| crystal | case | theory | remark | result |
|---|---|---|---|---|
| α-cristobalite SiO₂(101) with 4.9 single Si-OH groups per nm² | reaction O-WF5* + H2O + H2O → O-WF4(OH)* + HF + H2O (co-reactant's ligand exchange; following O-H* + WF6 → O-WF5* + HF; the grafted W is bonded to one O of the surface), 1.63 nm² supercell | transition-state theory on r2SCAN+rVV10 | this method missed its lab check on barriers; the products lie above the transition state | log10[k(100 °C)/s⁻¹], starting from the adsorbed state 1.4; log10[k(200 °C)/s⁻¹], starting from the adsorbed state 3.5; log10[k(300 °C)/s⁻¹], starting from the adsorbed state 4.9; log10[k(400 °C)/s⁻¹], starting from the adsorbed state 5.9 |
| hydrogen-terminated Si(001)-2×1 surface | reaction GeH3SiH3(g) + H* → GeH3* + SiH4(g) (exchange with a surface group; the molecule's Ge atom gives one of its own H atoms to the leaving group, and takes the surface's) at a surface Ge atom next to Ge, cell area 2.36 nm² | transition-state theory on HSE06-D3(BJ)//r2SCAN+rVV10 with a ωB97M-V cluster correction | not checked against measurements | base-10 log of the elementary-step rate constant, in s⁻¹, from the adsorbed initial state at 800 °C 5.6; base-10 log of the elementary-step rate constant, in s⁻¹, from the adsorbed initial state at 1000 °C 6.9 |
| H-terminated Si(111) with one H per top-layer Si atom | etch step (*Si)SiCl3 → *SiCl + SiCl2(g) (SiCl2 leaving; once the site has reacted with 2 HCl), 1.15 nm² supercell | transition-state theory on HSE06-D3(BJ)//r2SCAN+rVV10 | r2SCAN+rVV10 missed its lab check on barriers | log10 of the rate constant of the barrier-crossing step at 25 °C, with k in s⁻¹ -18.1; log10 of the rate constant of the barrier-crossing step at 250 °C, with k in s⁻¹ -4.6; log10 of the rate constant of the barrier-crossing step at 600 °C, with k in s⁻¹ 2.5 |
| hydroxylated wurtzite ZnO(0001) surface with a bridging OH density of 5.6 nm⁻² | reaction O-H* + SiH3(NiPr2) → O-SiH3* + HNiPr2 (first ligand exchange), 1.08 nm² supercell | transition-state theory on rev-vdW-DF2//r2SCAN+rVV10 | r2SCAN+rVV10 missed its lab check on barriers; a barrierless path may exist; other bonds change too; the polar slab has an unscreened field; the products lie above the transition state | log10[k(100 °C)/s⁻¹], starting from the adsorbed state 11.3; log10[k(200 °C)/s⁻¹], starting from the adsorbed state 11.6; log10[k(300 °C)/s⁻¹], starting from the adsorbed state 11.8; log10[k(400 °C)/s⁻¹], starting from the adsorbed state 12.0 |
| H-covered GaN(0001), with one In atom in the nearest like top site that isn't bonded to the site | reaction H* + H* → H2(g) (recombinative desorption) at two neighbouring top atoms (Ga-H and Ga-H), 0.75 ML H coverage, 1.05 nm² surface cell | transition-state theory on HSE06-D3(BJ)//r2SCAN+rVV10 | r2SCAN+rVV10 missed its lab check on barriers | log10 of k in 1/s for the activated step at a temperature of 700 °C 0.7; log10 of k in 1/s for the activated step at a temperature of 900 °C 3.1; log10 of k in 1/s for the activated step at a temperature of 1100 °C 4.8 |
| β-Si₃N₄ (0001) surface with NH₂ and NH densities of 6.0 and 6.0 nm⁻², respectively | reaction N-Hf(NH2)(NEtMe)2* + NH3 → N-Hf(NH2)2(NEtMe)* + HNEtMe (co-reactant's ligand exchange; following N-H* + Hf(NEtMe)4 → N-Hf(NEtMe)3* + HNEtMe and then N-Hf(NEtMe)3* + NH3 → N-Hf(NH2)(NEtMe)2* + HNEtMe; the grafted Hf is bonded to one NH and one NH2 of the surface), 1.50 nm² supercell | transition-state theory on r2SCAN+rVV10 | this method missed its lab check on barriers; the products lie above the transition state | log10[k(300 °C)/s⁻¹], starting from the adsorbed state 5.9; log10[k(400 °C)/s⁻¹], starting from the adsorbed state 6.9 |
| amorphous HfF4 | ligand transfer F* + Si(CH3)4 → CH3* + SiF(CH3)3, which hands CH3 to a top Hf atom (originally bonded to 6 F), 1.39 nm² cell | transition-state theory on r2SCAN+rVV10 | this method missed its lab check on barriers; one site of one small amorphous model; the barrier may be largely the molecule's release from another site | log10 of the kinetic constant in s⁻¹ for the adsorbed molecule passing over the barrier at 150 °C -4.4; log10 of the kinetic constant in s⁻¹ for the adsorbed molecule passing over the barrier at 250 °C -1.4; log10 of the kinetic constant in s⁻¹ for the adsorbed molecule passing over the barrier at 350 °C 0.6 |
| amorphous InGaZnO₄ surface bearing 6.9 OH groups per nm² | reaction O-Si(OEt)3* + H2O → O-Si(OH)(OEt)2* + EtOH (co-reactant's ligand exchange; following O-H* + Si(OEt)4 → O-Si(OEt)3* + EtOH; the grafted Si is bonded to one O of the surface), 1.16 nm² supercell | transition-state theory on ωB97M-V//r2SCAN+rVV10 | r2SCAN+rVV10 missed its lab check on barriers; one patch of a glass that a learned potential made; the barrier may be largely the molecule's release from another site | log10[k(400 °C)/s⁻¹], starting from the adsorbed state 1.5 |
| hydroxylated (001) surface of anatase TiO₂, bearing 4.7 terminal OH groups per square nanometre | reaction OH* + aniline → NHPh* + H2O (surface group's replacement), 1.28 nm² supercell | transition-state theory on HSE06-D3(BJ)//r2SCAN+rVV10 | not checked against measurements; the barrier may be largely the molecule's release from another site; the products lie above the transition state | log10[k(100 °C)/s⁻¹], starting from the adsorbed state -3.2; log10[k(200 °C)/s⁻¹], starting from the adsorbed state 0.2; log10[k(300 °C)/s⁻¹], starting from the adsorbed state 2.4; log10[k(400 °C)/s⁻¹], starting from the adsorbed state 4.0 |
| fluorinated α-Al2O3(0001), with 15.3 bridging F per nm² | etch step *AlF3 + *O + HF(g) + HF(g) → *AlF3-F + *O-H + HF(g) (HF splitting its H-F bond over AlF3 and O, with a second HF as the proton's relay), 1.37 nm² supercell | transition-state theory on rev-vdW-DF2//r2SCAN+rVV10 | not checked against measurements; a lower path may exist; a surface atom is also pulled from its site | log10 of the kinetic constant in s⁻¹ for the adsorbed molecule passing over the barrier at 25 °C -49.8; log10 of the kinetic constant in s⁻¹ for the adsorbed molecule passing over the barrier at 250 °C -24.1; log10 of the kinetic constant in s⁻¹ for the adsorbed molecule passing over the barrier at 600 °C -10.5 |
| clean AlN(101̄0) surface | reaction Ga (adatom) + Al (top layer) → Ga (top layer) + Al (adatom) (an adatom's exchange into the top layer), 1.23 nm² supercell | transition-state theory on r2SCAN+rVV10 | not checked against measurements | log10 of k in 1/s for the activated step at a temperature of 1100 °C 3.7; log10 of k in 1/s for the activated step at a temperature of 1350 °C 5.0; log10 of k in 1/s for the activated step at a temperature of 1600 °C 6.0 |
| otherwise H-covered 4H-SiC(0001) with bilayer steps | reaction BH2* → BH* + H* (decomposition of an adsorbed fragment; the group's H moves to a surface C atom that is two bonds from its site) at two neighbouring atoms of a step's edge (C-BH2 and bare C), 2.62 nm² cell | transition-state theory on RPBE//r2SCAN+rVV10 | r2SCAN+rVV10 missed its lab check on barriers | log10 of k in 1/s for the activated step at a temperature of 1100 °C 10.4; log10 of k in 1/s for the activated step at a temperature of 1350 °C 10.8; log10 of k in 1/s for the activated step at a temperature of 1600 °C 11.1 |
| bare a-HfO₂ | ligand transfer O* + TiF4 → O-TiF3* + F*, which hands F to a top Hf atom (originally bonded to 5 O), 1.19 nm² supercell | transition-state theory on ωB97M-V//r2SCAN+rVV10 | not checked against measurements; a higher saddle may lie on the way; a ligand has nearly transferred in the adsorbed state; one patch of a glass that a learned potential made | log10 of the kinetic constant in s⁻¹ for the adsorbed molecule passing over the barrier at 150 °C 0.4; log10 of the kinetic constant in s⁻¹ for the adsorbed molecule passing over the barrier at 250 °C 2.8; log10 of the kinetic constant in s⁻¹ for the adsorbed molecule passing over the barrier at 350 °C 4.4 |
| bare Pt(111) facet | reaction HfCl4 → HfCl3* + Cl* (dissociative adsorption), 1.07 nm² supercell | transition-state theory on r2SCAN+rVV10 | this method missed its lab check on barriers; its electronic state is in doubt | log10[k(100 °C)/s⁻¹], starting from the adsorbed state 8.3; log10[k(200 °C)/s⁻¹], starting from the adsorbed state 9.2; log10[k(300 °C)/s⁻¹], starting from the adsorbed state 9.8; log10[k(400 °C)/s⁻¹], starting from the adsorbed state 10.2 |
| diamond(111), with one H on each top C atom | reaction C-H* + HfCl4 → C-HfCl3* + HCl (ligand exchange on a hydrogen-ended surface), 0.88 nm² supercell | transition-state theory on HSE06-D3(BJ)//r2SCAN+rVV10 | not checked against measurements | log10[k(300 °C)/s⁻¹], starting from the adsorbed state -18.3; log10[k(400 °C)/s⁻¹], starting from the adsorbed state -13.7 |
| H/Si(001)-(2×1), H-covered everywhere but the reaction site | reaction Cl* + H* → HCl(g) (recombinative desorption) at neighbouring atoms of two dimers in one row (Si-Cl and Sn-H), 2.36 nm² supercell | transition-state theory on rev-vdW-DF2//r2SCAN+rVV10 | r2SCAN+rVV10 missed its lab check on barriers; the products lie above the transition state; the saddle may be that of another motion | log10 of k in 1/s for the activated step at a temperature of 400 °C -0.1; log10 of k in 1/s for the activated step at a temperature of 600 °C 3.3; log10 of k in 1/s for the activated step at a temperature of 800 °C 5.4; log10 of k in 1/s for the activated step at a temperature of 1000 °C 6.8 |